Crystal; Functional; Remark; Result
amorphous W53Y47; DFT-r2SCAN; "a learned potential made the glass; the alloy has partly unmixed"; resistivity ρ at 300 K (Kubo-Greenwood) 199 uOhm cm
tin aluminum indium oxide glass (Al/(Sn+Al+In) = 0.4, In/(Sn+Al+In) = 0.11); r2SCAN+rVV10; a learned potential made the glass; "specific heat capacity in the harmonic approximation at 500 K 0.544 kJ/(kg K); specific heat capacity in the harmonic approximation at 600 K 0.566 kJ/(kg K)"
silicon sodium lithium oxide glass (Na/(Si+Na+Li) = 0.35, Li/(Si+Na+Li) = 0.15); r2SCAN+rVV10; a learned potential made the glass; volumetric mass density 2.35 g/cc
zinc indium aluminum oxide glass (In/(Zn+In+Al) = 0.25, Al/(Zn+In+Al) = 0.1); r2SCAN+rVV10; a learned potential made the glass; "specific heat capacity in the harmonic approximation at 500 K 0.531 kJ/(kg K); specific heat capacity in the harmonic approximation at 600 K 0.546 kJ/(kg K)"
SiMgTiON glass (20.5 at.% Si, 16.4 at.% Mg, 4.1 at.% Ti, 46.1 at.% O and 13 at.% N); DFT-r2SCAN; a learned potential made the glass; ΔE_f -2.508 eV atom⁻¹
Ge–Si–Te glass (7 at.% Ge, 31 at.% Si and 62 at.% Te); DFT-r2SCAN; a learned potential made the glass; static dielectric constant ε_0 11.321
As–Te–Se–S glass (30 at.% As, 26 at.% Te, 20 at.% Se and 24 at.% S); r2SCAN+rVV10; a learned potential made the glass; volumetric mass density 4.40 g/cc
hafnium lutetium zirconium tantalum oxide glass (Lu/(Hf+Lu+Zr+Ta) = 0.19, Zr/(Hf+Lu+Zr+Ta) = 0.1, Ta/(Hf+Lu+Zr+Ta) = 0.08); r2SCAN with HSE06's shift; a learned potential made the glass; "theoretical Tauc band gap 5.186 eV; refractive index at a wavelength of 633 nm 2.077"
NiWB glass (atomic ratio Ni:W:B = 50:10:40); DFT-r2SCAN; a learned potential made the glass; "specific heat capacity in the harmonic approximation at 500 K 0.437 kJ/(kg K); specific heat capacity in the harmonic approximation at 600 K 0.448 kJ/(kg K)"
amorphous Si66Sr21Ge13 oxide; DFT-r2SCAN; a learned potential made the glass; static dielectric constant ε_0 6.463
glassy Fe–Zr–P (63 at.% Fe, 20 at.% Zr and 17 at.% P); DFT-r2SCAN; a learned potential made the glass; "specific heat capacity in the harmonic approximation at 500 K 0.409 kJ/(kg K); specific heat capacity in the harmonic approximation at 600 K 0.413 kJ/(kg K)"
As–Te–Se glass (22 at.% As, 66 at.% Te and 12 at.% Se); r2SCAN+rVV10; "a learned potential made the glass; its conductivities tend to be high"; "Cahill-Pohl lower limit to the thermal conductivity at 300 K 0.24 W/m·K; high-T Cahill-Watson-Pohl minimum thermal conductivity 0.24 W/m·K; compressional wave velocity 2.18 km/s; shear sound velocity 1.19 km/s"